Calculated properties

YbPt2 [Fd-3m], Au substituting for Pt, 1 in 16 by DFT-HSE06 (remark: doubtful: it includes the strain energy of another functional's geometry) -> substitution energy E_sub 0.7 eV
CdZn3Se2Te2 [R3m], (11-20) surface, 6.3 Å film by r²SCAN+D4 -> IP 5.7 eV
Cs2UI2Br4 [I4/mmm] by DFT-HSE06 -> maximum spin magnetic moment on a single atom 1.980 μ_B
In₂Sb₄Te₉ [Cm], isolated sheet, 1L by HSE06+D3 -> calculated direct band gap 1.003 eV, hole eff. mass (directional harmonic avg.) 0.302 mₑ
holmium(III) oxide [P3̄m1] by HSE03 (remark: not the ground state) -> maximum spin magnetic moment on a single atom 3.942 μ_B
ZrCoZn [P31m], Ru substituting for Co (9-fold site), 1 in 9 by BEEF-vdW -> density of states within about 0.4 eV of the Fermi energy 0.850 states/eV per atom
Ru₂LaGe₂(100) slab [I4/mmm], 4.3 Å thick film by TM -> calculated band gap 0.0 eV
SiBi₃O₇ [P6₃], neutral O-site vacancy (V_O) (1-fold site), periodic cell with 44 atoms by DFT-PBEsol -> density of states within about 0.4 eV of the Fermi energy 0.354 states/eV per atom
half-Heusler SnCoTa(110) slab, 4.2 Å thick film by PET-OMat-S (machine-learned potential) -> specific surface energy 1.8 J/m2
lead(II,IV) oxide [Pbam], Pt substituting for Pb (Pt_Pb) (site 2 of 2), site fraction 1/12 by rev-vdW-DF2 -> substitution energy E_sub 2.7 eV
B2 TiRu [Pm-3m], Mn substituting for Ti, 25% Mn by PBEsol+DMFT -> largest local d moment surviving at long times in the paramagnet 3.390 μ_B, max. d-shell μ_inst 3.612 μ_B
Mo₂W₃Ta₂ [C2/m], neutral N interstitial (Nᵢ), periodic cell with 28 atoms by optB88-vdW -> density of states within about 0.4 eV of the Fermi energy 0.542 states/eV per atom
ZnPtRhHf [I4̄m2], Ga substituting for Pt (Ga_Pt), site fraction 1/8 by r²SCAN+rVV10 -> substitution energy E_sub 2.1 eV
Ga₂Pd₂YBa(112̄0) slab [P3̄m1], 4.5 Å thick film by DFT-HSE06 -> calculated band gap 0.0 eV
SnSi₈C(010) slab [Cm], 5.6 Å thick film by HISS (remark: doubtful: the run may have ended in a false, metastable or unconverged electronic or spin state) -> electron work function 4.9 eV
Ba4Sb3 [I-43d] by MS-B86bl -> density of states within about 0.4 eV of the Fermi energy 0.982 states/eV per atom